Within scalar-relativistic CCSD(T), the Be + Pd system (two neutral atoms in free space) (b = 0 trajectory on the lowest electronic state found, as a function of relative translational energy) (remark: not checked against measurements) is found to have a r_min at 1000 eV of 0.3577 Å and a r_min at 3000 eV of 0.2208 Å.